Computed values

## tetragonal CrB(001) surface, without spin polarization
DFT-PBEsol results
work function Φ: 4.28 eV
measured: CrB (Cmcm): work function 3.03 eV (298 K)

## MoRuGe(210) surface [F-43m, No. 216]
DFT-r2SCAN results
work function Φ: 4.38 eV

## Ta3N(10-10) surface [R-3c, No. 167]
DFT-r2SCAN results
work function Φ: 3.72 eV

## Fe3Cu2Au3 [P4/mmm], (103) surface
DFT-r2SCAN results
work function Φ: 4.58 eV

## CaLa3In2(110) surface [P4/mmm, No. 123]
DFT-PBEsol results
work function Φ: 3.13 eV

## Ba2TaO4 [I4/mmm], (001) surface
DFT-r2SCAN results
work function Φ: 2.63 eV

## Ni8Pt(101) surface [I4/mmm, No. 139]
DFT-r2SCAN results
work function Φ: 4.59 eV

## Y4InAlSi4(100) surface [P4/m, No. 83]
DFT-r2SCAN results
work function Φ: 3.91 eV

## Ta2W3Si10(114) surface [I4/mmm, No. 139]
DFT-r2SCAN results
work function Φ: 4.15 eV

## ScNb4Te4(310) surface [I4/m, No. 87]
r2SCAN+rVV10 results
work function Φ: 4.09 eV

## Mg2Nb2Ag5In(110) surface [P4mm, No. 99]
DFT-PBEsol results
work function Φ: 4.34 eV

## ScCo2In(110) surface [Fm-3m, No. 225]
DFT-r2SCAN results
work function Φ: 4.26 eV

## Ga2Te5 [P4/mcc], (110) surface
r2SCAN+rVV10 results
work function Φ: 4.06 eV

## TiTaRe2(211) surface [P4/mmm, No. 123]
DFT-r2SCAN results
work function Φ: 4.31 eV

## NiS(111) surface [Fm-3m, No. 225], without spin polarization
DFT-r2SCAN results
work function Φ: 5.05 eV

## W6Mo(21-37) surface [R-3m, No. 166]
r2SCAN+D4 results
work function Φ: 4.26 eV